First-principles data

[SCAN+rVV10] hexagonal HfPt₂Ga (No. 194), -0.75% biaxial strain in the (11-20) plane: density of states within about 0.2 eV of the Fermi level = 0.364 states/eV per atom, energy relative to the unstrained cell = 1.998 meV/atom, mean in-plane stress, positive in tension = -2.704 GPa
[mBEEF] monoclinic WMoN (No. 10): density of states within about 0.2 eV of the Fermi level = 0.540 states/eV per atom